DFT results

Task: estimate the HSE06 result for the Sb_{Sn}–N_{O} center in cassiterite (O2Sn) (charge +1, spin 1/2, about Cs symmetry, nucleus: Sn with 5 O at 2.02 to 2.07 Å and 1 N at 2.14 Å, 2.14 Å from the atom with the most spin) (remark: the isotropic part lacks core polarization).
Answer: Fermi contact term of the ¹¹⁹Sn hyperfine interaction 238 MHz and anisotropic part (A∥ − a)/2 of the ¹¹⁹Sn hyperfine interaction 8.33 MHz